Computed values

Crystal & Symmetry & System & Method & Remark & Result \\
\hline
CuNb$_{2}$ (101) & I4/mcm, No. 140 & 5.7-Å-thick slab & DFT-PBEsol & - & D(E) averaged from about 0.2 eV below to about 0.2 eV above E$_{F}$ 1.227 states/eV per atom \\
PdCo$_{4}$Mn (110) & P2/m, No. 10 & 8.9-Å-thick slab & SevenNet-l3i5 (machine-learned potential) & - & surface energy per unit area 1.68 J/m2 \\
Cd2Sn2PAs3 & C2 & Zn substituting for Cd, 1 in 8 & B3LYP & - & calculated widest band gap in the vicinity of the Fermi level 0.510 eV; calculated energy separation between the highest filled and lowest empty states 0.510 eV \\
ZnRh$_{3}$ & R-3m, No. 166 & In$_\text{Zn}$ (site 2 of 2), on 1 of 9 sublattice sites & DFT (LDA) & - & D(E) averaged from about 0.4 eV below to about 0.4 eV above E$_{F}$ 1.194 states/eV per atom \\
Pt$_{6}$ScMg & P4/mmm, No. 123 & - & DFT (LDA) & - & D(E) averaged from about 0.4 eV below to about 0.4 eV above E$_{F}$ 0.732 states/eV per atom \\
Sn$_{3}$O$_{4}$ & P2$_{1}$/c, No. 14 & Tl$_\text{Sn}$ (3-fold site), on 1 of 12 sublattice sites & r²SCAN+rVV10 & - & lattice parameter a 7.953 Å; b-axis lattice constant 4.798 Å; lattice parameter c 5.819 Å; ⟨d$_{NN}$⟩ (dopant site, 3-fold coordination) 2.327 Å; volume change per atom -2.038 % \\
ZnNaK$_{2}$F$_{6}$ & I4/m, No. 87 & Sr$_\text{K}$, on 1 of 6 sublattice sites & DFT-r2SCAN & - & ΔE$_{sub}$ -6.24 eV \\
AgScF$_{4}$ & P2$_{1}$/c, No. 14 & - & DFT-HSE06 & - & calculated smallest valence-to-conduction band gap at the same k-point 4.353 eV \\
SnGaZr$_{4}$C$_{2}$ (11-20) & P-6m2, No. 187 & 8.3-Å-thick slab & DFT-r2SCAN & - & average nearest-neighbor distance 2.355 Å; z$_{max}$ − z$_{min}$ of the slab's atomic positions 6.823 Å; minimum nearest-neighbour distance 2.163 Å \\
Ga$_{3}$CrTi$_{4}$ (100) & I4/mmm, No. 139 & 8.5-Å-thick slab & DFT-HSE06 & - & calculated VBM–CBM gap 0.00 eV \\
Sc$_{6}$CN$_{2}$ & - & (100) film, slab thickness of about 14 Å, indexed in the ordered cell, Sc atoms nearest the surface replaced with Al & DFT (LDA) & - & calculated VBM–CBM gap 0.00 eV \\
CaCo2Si2 & I4/mmm & (100) surface, 7.7 Å film & HSEsol & - & D(E) averaged from about 0.2 eV below to about 0.2 eV above E$_{F}$ 0.402 states/eV per atom \\
Lu$_{2}$SiGeO$_{7}$ & Cm, No. 8 & - & DFT-r2SCAN & doubtful: two programs disagree under PBEsol & mean Ge–neighbor distance (4 nearest neighbors) 1.743 Å \\
Ni$_{2}$K$_{3}$F$_{7}$ & I4/mmm, No. 139 & Cs$_\text{K}$ (9-fold site), on 1 of 6 sublattice sites & r²SCAN+rVV10 & not the ground state & net spin magnetisation per cell 8 μB; maximum site-projected spin moment 1.776 μB \\
Pd$_{16}$ScZr & C2/m, No. 12 & - & DFT-PBEsol & - & E$_{form}$ -0.42 eV per atom \\
WTaN (10-10) & P31m, No. 157 & 9.0-Å-thick slab & r²SCAN+D3(BJ)-ATM & - & D(E) averaged from about 0.2 eV below to about 0.2 eV above E$_{F}$ 0.546 states/eV per atom \\
CrInO$_{3}$ (001) & Pnma, No. 62 & 5.2-Å-thick slab & HISS & not the ground state & electron affinity (EA) 3.98 eV \\
Ba2CuGa3Ge4 & P-4m2 & neutral Ge-on-Ga antisite (5-fold site), 30-atom cell, from the pure elements & PET-OMat-S (machine-learned potential) & - & E$_{f}$ 0.30 eV \\
Pd3AgSe6 & R3 & neutral Se-on-Pd antisite (site 2 of 3), 40-atom cell, from the pure elements & r²SCAN-L & doubtful: it includes the strain energy of another functional's geometry & E$_{f}$ 1.93 eV \\
CuNiSr$_{2}$ & R3m, No. 160 & - & BEEF-vdW & - & D(E) averaged from about 0.2 eV below to about 0.2 eV above E$_{F}$ 0.765 states/eV per atom; mean magnitude of the group velocity on the Fermi surface 3.893 10⁵ m/s \\
NiCoHf$_{2}$Si$_{2}$ & R3m, No. 160 & Sb$_\text{Si}$ (next to 3 Co and 1 Ni), on 1 of 8 sublattice sites & DFT (LDA) & - & D(E) averaged from about 0.4 eV below to about 0.4 eV above E$_{F}$ 0.978 states/eV per atom; net spin magnetisation per cell 0.006 μB; maximum site-projected spin moment 0.001 μB \\
PdSe2 & Pa-3 & In substituting for Pd, 1 in 8 & DFT-r2SCAN & - & lattice parameter a 6.304 Å; ⟨d$_{NN}$⟩ (dopant site, 6-fold coordination) 2.802 Å; volume change per atom 3.311 % \\
ZnNiCoTi & F-43m, No. 216 & Ir$_\text{Co}$, on 1 of 8 sublattice sites & MVS & - & D(E) averaged from about 0.4 eV below to about 0.4 eV above E$_{F}$ 0.536 states/eV per atom; spin polarization ratio near the Fermi energy 24.51 % \\
ordered InAs$_{0.5}$Sb$_{0.5}$ (100) & P4/nmm, No. 129 & 5.7-Å-thick slab & mBEEF & doubtful & D(E) averaged from about 0.2 eV below to about 0.2 eV above E$_{F}$ 0.414 states/eV per atom \\